Computed values

Crystal & System & Functional & Remark & Result \\
\hline
surface reaction MoO$_2$Cl$_2$_ads → MoOCl$_2$_ads + O_ads on Mo(110) with 5.3 × 10¹⁴ cm⁻² of preadsorbed Cl & 1.12 nm² cell & optB88-vdW//rev-vdW-DF2 & the same calculation in rev-vdW-DF2 missed its lab check on clean surfaces' barriers; the layer rearranges into a higher form than its reference, and a lower one may exist & transition-state energy relative to the gas-phase reactant -3.38 eV; ΔE$_a$,app (covered − clean), with gas-phase reference states 1.34 eV \\
the reaction Si2H6* → 2 SiH3* on Rh(111) precovered with 6.0 Cl per nm² & 1.01 nm² cell & RPBE//rev-vdW-DF2 & the path may rise further; only an estimate, as no saddle converged; further bonds break past the saddle; the top lies below the separated reactants or products & transition-state energy relative to the gas-phase reactant 0.22 eV \\
dissociation of adsorbed RuO$_3$ into adsorbed RuO$_2$ and O on O-precovered Ru(0001) (9.8 O atoms per nm²) & 1.02 nm² cell & rev-vdW-DF2 & this method missed its lab check on clean surfaces' barriers; any barrier to entering the layer is left out & transition-state energy relative to the gas-phase reactant -2.83 eV \\